Computed values

r²SCAN run on tetragonal Zn5Cu4Ag [#123] finished: enthalpy of formation = -0.09 eV per atom
HSE run on triclinic MnAg3P2O8 [#2], neutral vacancy on the oxygen sublattice (site 4 of 4), 42-atom cell finished: calculated largest gap near E_F = 2.076 eV, calculated electronic gap between occupied and empty levels = 2.076 eV, total spin moment per cell = 12 Bohr magnetons, largest on-site spin moment = 3.549 Bohr magnetons
BEEF-vdW run on cubic CdNi4Lu [#216] finished: V/N = 14.5 A^3/atom
HSE03 run on tetragonal Y4SiGeS2 [#119] finished: electronic density of states near the Fermi level (within about 0.2 eV) = 0.140 states/eV per atom
MACE-MPA-0 (machine-learned potential) run on Sn4Cd4S4Te3Se [Fmm2] (remark: doubtful: the cell and its end members may not have kept one structure) finished: excess enthalpy over a mechanical mixture of Pmmn SnCdSSe and Pmmn SnCdSTe = 1.177 meV per atom
SCAN run on tetragonal zinc silicate (Zn2SiO4) [#121], (101) face, 8.1 Å film (remark: doubtful: it includes the strain energy of another functional's geometry) finished: surface energy σ = 0.80 J m⁻²
LDA run on rhombohedral ZnCu6 [#148] finished: electronic density of states near the Fermi level (within about 0.2 eV) = 0.269 states/eV per atom
HISS run on tetragonal GaAu2Y3 [#123] finished: calculated bandgap = 0.00 eV
GGA-PBEsol run on Cu4NiAgAl6 [I4/mmm] finished: enthalpy of formation = -0.21 eV per atom
HSE run on tetragonal TlKCl4 [#88], (101) face, 12.6 Å film finished: calculated E_g^dir = 4.031 eV
GGA-PBEsol run on Ta3Mo [Fm-3m], neutral Ta-on-Mo antisite, 32-atom cell finished: electronic density of states near the Fermi level (within about 0.4 eV) = 1.089 states/eV per atom
GGA-PBEsol run on trigonal cesium nonachlorodibismuthate (Cs3Bi2Cl9) [#150] finished: V/N = 33.8 A^3/atom